Simulation summary

At the ωB97M-V/SMD//B3LYP-D4 level, the fourth transition state in the aqueous cleavage of the Ge-O bond of Ge(OH)F2-OSiH3 (a cluster model of SiGe's oxide) by acid hydrolysis with H3O⁺ (3 further explicit waters, etchant at 1 mol/L, associative path; at this point: Ge-O breaks) shows a Wiberg bond index of the Ge–O bond to the leaving group of 0.06, an IAO atomic charge at the Ge centre of 1.92 e and an IAO charge on the leaving O of -0.89 e.

At the ωB97M-V/SMD//B3LYP-D4 level, the second intermediate in the aqueous cleavage of the Ge-O bond of Ge(OH)F2-OSiH3 (a cluster model of SiGe's oxide) by HCl (3 further explicit waters, etchant at 1 mol/L, its parts already together, associative path; at this point: adduct) shows a Wiberg bond index of the Ge–O bond to the leaving group of 0.64, an IAO atomic charge at the Ge centre of 1.65 e, an IAO charge on the leaving O of -1.00 e and a Wiberg bond index (WBI) for the new Ge-Cl bond of 0.71.

At the ωB97M-V/SMD//B3LYP-D4 level, the second transition state in the aqueous cleavage of the Ge-O bond of GeF3-OSi(OH)3 (a cluster model of a silicate of Ge) by H2O2 (keeping its O-O bond) (3 further explicit waters, etchant at 1 mol/L, associative path; at this point: Ge-O forms) shows a Wiberg bond index of the Ge–O bond to the leaving group of 0.71, an IAO atomic charge at the Ge centre of 1.89 e, an IAO charge on the leaving O of -0.98 e and a Wiberg index of the developing Ge···O bond of 0.05.

According to ωB97M-V/SMD//B3LYP-D4, the third intermediate in the aqueous cleavage of the Ge-O bond of GeF3-OSi(OH)3 (a cluster model of a silicate of Ge) by OH⁻ (3 further explicit waters, etchant at 1 mol/L, associative path; at this point: adduct) has a Wiberg bond index of the Ge–O bond to the leaving group of 0.60, an IAO atomic charge at the Ge centre of 1.80 e and an IAO charge on the leaving O of -1.01 e.

According to ωB97M-V/SMD//B3LYP-D4, the second intermediate in the aqueous cleavage of the Ge-O bond of Ge(OH)F2-OSiH3 (a cluster model of SiGe's oxide) by F⁻ (3 further explicit waters, etchant at 1 mol/L, associative path; at this point: adduct) has a Wiberg bond index of the Ge–O bond to the leaving group of 0.70, an IAO atomic charge at the Ge centre of 1.81 e and an IAO charge on the leaving O of -0.99 e.

At the ωB97M-V/SMD//B3LYP-D4 level, the first transition state in the aqueous cleavage of the Ge-O bond of Ge(OH)3-OGe(OH)3 (a cluster model of GeO2) by HF2⁻ (4 further explicit waters, etchant at 1 mol/L, associative path; at this point: Ge-F forms) shows a Wiberg bond index of the Ge–O bond to the leaving group of 0.71, an IAO atomic charge at the Ge centre of 1.76 e, an IAO charge on the leaving O of -0.93 e and a Wiberg index of the developing Ge···F bond of 0.13.

At the ωB97M-V/SMD//B3LYP-D4 level, the second transition state in the aqueous cleavage of the Ge-O bond of Ge(OH)3-OSiH3 (a cluster model of SiGe's oxide) by OH⁻ (4 further explicit waters, etchant at 1 mol/L, associative path; at this point: H transfer) shows a Wiberg bond index of the Ge–O bond to the leaving group of 0.60, an IAO atomic charge at the Ge centre of 1.71 e and an IAO charge on the leaving O of -1.02 e.

At the ωB97M-V/SMD//B3LYP-D4 level, the GeO2 model cluster Ge(OGeH3)(OH)2-OGeH3 at the second transition state of its germanium–oxygen bond scission by H3PO4 in aqueous medium (3 further explicit waters, etchant at 1 mol/L, associative path; at this point: Ge-O breaks) shows a Wiberg bond index of the Ge–O bond to the leaving group of 0.12, an IAO atomic charge at the Ge centre of 1.76 e and an IAO charge on the leaving O of -0.84 e.